Computed values

| Formula | Symmetry | Functional | Remark | Formation energy per atom [eV/atom] |
|---|---|---|---|---|
| Cs₂BaMnBr₆ | P3̄m1, no. 164 | HSE06 | - | -1.94 |
| GaAlAsSb | Pmc2₁, no. 26 | PBEsol | - | -0.21 |
| Sn₅SSe₄ | C2/m, no. 12 | HSE06 | - | -0.38 |
| Ti₂AlN | R3̄m, no. 166 | MS-B86bl | - | -1.08 |
| yttrium fluoroselenide | P4/nmm, no. 129 | TPSS | doubtful: it includes the strain energy of another functional's geometry | -2.49 |
| NaNbTe2 | P-6m2 | PET-OMat-S (machine-learned potential) | - | -0.62 |
| GaBP₂ | P4̄m2, no. 115 | PBEsol | - | -0.20 |
| BiPTe₂I₂ | Pm, no. 6 | r2SCAN | doubtful: it includes the strain energy of another functional's geometry | -0.24 |
| Sc₂WC₂ | C2/c, no. 15 | N12 | - | -0.46 |
| V₅Sn | Cmmm, no. 65 | HSE06 | doubtful: it includes the strain energy of another functional's geometry | -0.12 |
| WMoGe₄ | Cmmm, no. 65 | LAK | - | 0.09 |
| Mn₂FeAl | F4̄3m, no. 216 | HSE06 | - | 0.04 |